Q: What does optB88-vdW give for MgNiO2 (space group Pmmm, #47) (remark: doubtful: it includes the strain energy of another functional's geometry)?
A: The formation energy is -2.02 eV per atom.

Task: estimate the HSE06 result for SiSn (space group P63mc) (-1.5% biaxial strain in the (0001) plane).
Answer: theoretical smallest direct gap 1.175 eV, energy relative to the unstrained cell 6.126 meV/atom and mean in-plane stress, positive in tension -2.471 GPa

Q: What does r2SCAN give for GaAlB2P4 (space group Pm, #6) ((100) biaxial strain, ε = -2.4%) (remark: without LO-TO splitting)?
A: The highest zone-center phonon frequency is 753 cm⁻¹.

Q: What does CAM-B3LYP give for InGaBP3 (space group Cm, #8)?
A: The theoretical band gap is 3.88 eV.

Q: What does r²SCAN+SOC give for YAgCu (space group I4mm, #107)?
A: The formation energy is -0.21 eV per atom.

Task: estimate the EV93 result for KAgTl2O2 (space group Cm, #8).
Answer: mean electron effective mass 0.39 electron masses

Task: estimate the PBEsol result for ZrIrCoAl (space group F-43m, #216).
Answer: formation energy -0.72 eV per atom

Q: What does MACE-MPA-0 (machine-learned potential) give for NbCd2 (space group P6/mmm)?
A: The lowest optical phonon at the zone centre (negative if imaginary) is 38.28 cm⁻¹.

Task: estimate the r2SCAN result for Au3AgZn4 (space group R-3m) (+2.25% shear strain between [0001] and [11-20]).
Answer: lowest optical phonon at the zone centre (negative if imaginary) 37.49 cm⁻¹

Task: estimate the r2SCAN result for KRb3Cl4F4 (space group Amm2, #38).
Answer: mean distance from K to its 5 nearest neighbours 2.747 Å

Q: What does PBEsol give for ScGe2InSeS4 (space group Cm, #8) (remark: without LO-TO splitting)?
A: The highest zone-center phonon frequency is 290 cm⁻¹.

Q: What does PBEsol give for Hf2SnGeO8 (space group Cmm2)?
A: The bulk modulus is 213 GPa.